Computed values

[r²SCAN] Nb5WC2N4 (No. 44), neutral V_N (next to 6 Nb), simulation box of 24 atoms: average outward relaxation of the first-neighbor shell around the defect = 0.023 Å, maximum displacement of a host atom from its unrelaxed position = 0.035 Å
[PBEsol] Co3Zn intermetallic (No. 123), neutral V_Co (next to 12 Co), simulation box of 32 atoms: average outward relaxation of the first-neighbor shell around the defect = -0.045 Å, maximum displacement of a host atom from its unrelaxed position = 0.078 Å
[r²SCAN] ordered In0.25Al0.75P0.75As0.25 (No. 160), neutral In_P (next to 1 Al and 3 In), simulation box of 32 atoms: average outward relaxation of the first-neighbor shell around the defect = 0.170 Å, maximum displacement of a host atom from its unrelaxed position = 0.391 Å
[r²SCAN] titanium molybdenum silicide TiMoSi (No. 62), neutral Mo_Si, simulation box of 24 atoms: average outward relaxation of the first-neighbor shell around the defect = 0.053 Å, maximum displacement of a host atom from its unrelaxed position = 0.129 Å
[r²SCAN] In6Ga2N5As3 (P3m1), neutral In vacancy (site 3 of 6), 48-atom cell: average outward relaxation of the first-neighbor shell around the defect = 0.400 Å, maximum displacement of a host atom from its unrelaxed position = 0.408 Å
[r²SCAN] strontium rhodium cobalt silicide SrRhCoSi2 (No. 119), neutral Rh_Co, simulation box of 25 atoms: average outward relaxation of the first-neighbor shell around the defect = 0.065 Å, maximum displacement of a host atom from its unrelaxed position = 0.071 Å
[r²SCAN] Zr2RhNiCu2In2 (No. 115), neutral V_Zr, simulation box of 32 atoms: average outward relaxation of the first-neighbor shell around the defect = -0.305 Å, maximum displacement of a host atom from its unrelaxed position = 1.171 Å
[r²SCAN] Mg2Sc3Ag3 intermetallic (No. 2), neutral Ag_Mg, simulation box of 32 atoms: average outward relaxation of the first-neighbor shell around the defect = -0.051 Å, maximum displacement of a host atom from its unrelaxed position = 0.115 Å
[r2SCAN+D3(BJ)] SbGaTe3 (No. 2), neutral Sb_Te (site 2 of 3), simulation box of 30 atoms: average outward relaxation of the first-neighbor shell around the defect = -0.038 Å, maximum displacement of a host atom from its unrelaxed position = 0.221 Å
[r²SCAN] scandium osmium germanide ScOsGe (No. 189), neutral Os_Ge (next to 6 Os and 3 Sc), simulation box of 27 atoms: average outward relaxation of the first-neighbor shell around the defect = 0.029 Å, maximum displacement of a host atom from its unrelaxed position = 0.175 Å
[r²SCAN] FeCo2Ga4 (I4/mmm), neutral Co vacancy, 28-atom cell (remark: doubtful): average outward relaxation of the first-neighbor shell around the defect = -0.019 Å, maximum displacement of a host atom from its unrelaxed position = 0.041 Å
[r²SCAN] Hf3C2Sn MAX phase, neutral V_C, simulation box of 36 atoms: average outward relaxation of the first-neighbor shell around the defect = 0.073 Å, maximum displacement of a host atom from its unrelaxed position = 0.087 Å
[r²SCAN] Ba4IrCuZn2 intermetallic (No. 187), neutral V_Ba (next to 3 Ir and 3 Zn), simulation box of 32 atoms: average outward relaxation of the first-neighbor shell around the defect = -0.034 Å, maximum displacement of a host atom from its unrelaxed position = 0.164 Å
[r²SCAN] Ta2MnCo intermetallic (No. 123), neutral V_Ta, simulation box of 32 atoms: average outward relaxation of the first-neighbor shell around the defect = 0.054 Å, maximum displacement of a host atom from its unrelaxed position = 0.084 Å
[r²SCAN] gold gallium antimonide Au2Ga2Sb (No. 194), neutral Sb_Au, simulation box of 30 atoms: average outward relaxation of the first-neighbor shell around the defect = 0.177 Å, maximum displacement of a host atom from its unrelaxed position = 0.404 Å
[r²SCAN] ordered AlP0.2As0.2Sb0.6 (No. 160), neutral V_Al (next to 4 Sb), simulation box of 40 atoms: average outward relaxation of the first-neighbor shell around the defect = -0.257 Å, maximum displacement of a host atom from its unrelaxed position = 0.286 Å
[r²SCAN] YRhZn4 intermetallic (No. 216), neutral V_Zn, simulation box of 24 atoms: average outward relaxation of the first-neighbor shell around the defect = -0.070 Å, maximum displacement of a host atom from its unrelaxed position = 0.107 Å
[r²SCAN] Pb2SeTe (I41/amd), neutral Pb vacancy, 32-atom cell: average outward relaxation of the first-neighbor shell around the defect = 0.059 Å, maximum displacement of a host atom from its unrelaxed position = 0.135 Å
[r²SCAN] Ti5InGa2 intermetallic (No. 140), neutral In_Ti (11-fold site), simulation box of 32 atoms: average outward relaxation of the first-neighbor shell around the defect = 0.066 Å, maximum displacement of a host atom from its unrelaxed position = 0.343 Å
[r²SCAN] La8AsSe4S3 (No. 166), neutral V_La (next to 1 As, 2 S and 3 Se), simulation box of 32 atoms: average outward relaxation of the first-neighbor shell around the defect = 0.039 Å, maximum displacement of a host atom from its unrelaxed position = 0.097 Å
[PBEsol] A-site-ordered perovskite GdMn4Cu3O12, neutral Mn_Cu, simulation box of 40 atoms: average outward relaxation of the first-neighbor shell around the defect = -0.022 Å, maximum displacement of a host atom from its unrelaxed position = 0.038 Å
[r²SCAN] Nb3W4 intermetallic (No. 166), neutral Nb_W (next to 4 Nb and 4 W), simulation box of 28 atoms: average outward relaxation of the first-neighbor shell around the defect = 0.018 Å, maximum displacement of a host atom from its unrelaxed position = 0.024 Å
[r²SCAN] zirconium niobium carbide ZrNb3C3 (No. 160), neutral V_Nb (site 2 of 3), simulation box of 28 atoms: average outward relaxation of the first-neighbor shell around the defect = -0.006 Å, maximum displacement of a host atom from its unrelaxed position = 0.117 Å
[r²SCAN] hafnium tungsten iridium oxide Hf2WIrO8 (No. 65), neutral W_Hf, simulation box of 24 atoms: average outward relaxation of the first-neighbor shell around the defect = -0.057 Å, maximum displacement of a host atom from its unrelaxed position = 0.072 Å
[r²SCAN] MgSc2Al9 intermetallic (No. 123), neutral Mg_Sc, simulation box of 48 atoms: average outward relaxation of the first-neighbor shell around the defect = -0.010 Å, maximum displacement of a host atom from its unrelaxed position = 0.023 Å
[PBEsol] Ac2SH4 (No. 166), neutral V_Ac, simulation box of 49 atoms: average outward relaxation of the first-neighbor shell around the defect = 0.284 Å, maximum displacement of a host atom from its unrelaxed position = 1.431 Å
[r²SCAN] NbTi2Si3C6 (No. 156), neutral V_Si (site 2 of 3), simulation box of 48 atoms: average outward relaxation of the first-neighbor shell around the defect = 0.225 Å, maximum displacement of a host atom from its unrelaxed position = 0.239 Å
[r²SCAN] Ga6P5As (P2), neutral As-on-P antisite (site 2 of 3), 24-atom cell: average outward relaxation of the first-neighbor shell around the defect = 0.057 Å, maximum displacement of a host atom from its unrelaxed position = 0.058 Å
[r²SCAN] Ti2TaNbC4 (Pmmm), neutral Ti vacancy, 32-atom cell: average outward relaxation of the first-neighbor shell around the defect = 0.084 Å, maximum displacement of a host atom from its unrelaxed position = 0.090 Å
[r²SCAN] FeCo2PtNi4 intermetallic (No. 47), neutral Ni_Co, simulation box of 32 atoms: average outward relaxation of the first-neighbor shell around the defect = -0.001 Å, maximum displacement of a host atom from its unrelaxed position = 0.016 Å
[r²SCAN] ordered Si0.5Ge0.5 (No. 160), neutral V_Si (site 5 of 8), simulation box of 48 atoms: average outward relaxation of the first-neighbor shell around the defect = -0.224 Å, maximum displacement of a host atom from its unrelaxed position = 0.264 Å
[r2SCAN+D3(BJ)] ordered PtS1.5Se0.25Te0.25 (No. 156), neutral V_Pt (site 2 of 4), simulation box of 36 atoms: average outward relaxation of the first-neighbor shell around the defect = 0.127 Å, maximum displacement of a host atom from its unrelaxed position = 0.499 Å